First-principles data

r2SCAN+rVV10 run on technetium iodide (TcI₃) (space group Pmmn), (011) surface plane finished: surface energy = 0.2 J/m2
r2SCAN+rVV10 run on intermetallic Pb₄Bi₃(123̄1) slab (space group P6₃/m) finished: surface energy = 0.5 J/m2
r2SCAN+rVV10 run on V7SbO20 (space group P1), (-111) surface finished: surface energy = 0.5 J/m2
r²SCAN run on Al4TeS8 (space group F-43m), (100) surface finished: surface energy = 0.1 J/m2
r²SCAN run on Zr3TiTa16N24 (space group P312), (11-20) surface finished: surface energy = 2.4 J/m2
r²SCAN run on MgGa₆Al₅Nb₃O₂₄(201̄) slab (space group Cm) finished: surface energy = 1.1 J/m2
r²SCAN run on cobalt gallium oxide (Co₄Ga₂O₉) (space group P3̄c1), (011̄3) surface plane, spin-paired calculation (remark: may be polar) finished: surface energy = 1.9 J/m2
r²SCAN run on Sc₆AlB₈O₃(011̄3) slab (space group P3̄m1) finished: surface energy = 2.2 J/m2
r²SCAN run on magnesium indium selenide (MgIn₄Se₇) (space group C2), (001) surface plane finished: surface energy = 0.5 J/m2
r2SCAN+rVV10 run on thallium mercury chloride (TlHg₂Cl₅) (space group P2₁/m), (301̄) surface plane finished: surface energy = 0.2 J/m2
r²SCAN run on ZnBe4Se5 (space group R3m), (11-23) surface finished: surface energy = 0.6 J/m2
GGA-PBEsol run on ordered BaLaGa₄.₅Al₁.₅ThN₉(100) slab (space group P1) finished: surface energy = 1.3 J/m2
r2SCAN+rVV10 run on half-Heusler LiInSi(111) slab finished: surface energy = 0.4 J/m2
r²SCAN run on calcium silver aluminum silicide (CaAg₄Al₈Si) (space group P4mm), (113) surface plane finished: surface energy = 1.1 J/m2
r2SCAN+rVV10 run on lithium magnesium germanide (Li₂MgGe₃) (space group Cmcm), (010) surface plane finished: surface energy = 0.6 J/m2
r2SCAN+U run on scheelite-type PbWO₄(213) slab (space group I4₁/a) finished: surface energy = 0.3 J/m2
r²SCAN run on barium silver oxide (BaAg₂O₂) (space group I4₁/amd), (100) surface plane finished: surface energy = 0.6 J/m2
r²SCAN run on intermetallic Sc₃Ru₄Sn(001) slab (space group P4/mmm) finished: surface energy = 2.0 J/m2
r²SCAN run on α-AlF3 (space group R-3c), (01-12) surface (remark: may be polar) finished: surface energy = 2.7 J/m2
r²SCAN run on Cd₂ZnAlSi₂As₅Se(100) slab (space group P1) finished: surface energy = 0.5 J/m2
r2SCAN+rVV10 run on ordered Mg₀.₁₂₅Cd₀.₈₇₅Te(110) slab (space group F4̄3m) finished: surface energy = 0.4 J/m2
r2SCAN+rVV10 run on indium chloride (InCl) (space group Fm3̄m), (110) surface plane finished: surface energy = 0.2 J/m2
r²SCAN run on Al4SnTe4 (space group Pa-3), (100) surface finished: surface energy = 0.4 J/m2
r²SCAN run on barium copper silicide (Ba₄Cu₃Si₂₀) (space group Pm3̄n), (111) surface plane finished: surface energy = 0.9 J/m2
r²SCAN run on gallium aluminum oxide (Ga₂AlO₄) (space group R3m), (011̄2) surface plane (remark: may be polar) finished: surface energy = 1.3 J/m2
r²SCAN run on yttrium indium telluride (Y₃InTe₆) (space group Cmc2₁), (021) surface plane finished: surface energy = 0.4 J/m2
r²SCAN run on ordered Ti₂NbGa₀.₅Al₀.₅H(221̄) slab (space group C2) finished: surface energy = 1.9 J/m2
r²SCAN run on AcOF(111) slab (space group F4̄3m) (remark: may be polar) finished: surface energy = 1.0 J/m2
GGA-PBEsol run on calcium tantalum nitride (Ca₆Ta₇N₁₄) (space group R3̄), (0001) surface plane finished: surface energy = 1.4 J/m2
r²SCAN run on ordered Co₂Sn₃Te₁.₅S₁.₅(101̄1) slab (space group R3), spin-paired calculation (remark: may be polar) finished: surface energy = 0.8 J/m2
r²SCAN run on rhombohedral KNbO₃(101̄0) slab (space group R3m) finished: surface energy = 0.9 J/m2
r²SCAN run on ordered Hf₂In₀.₅Ga₀.₅C(011) slab (space group Pmma) finished: surface energy = 1.9 J/m2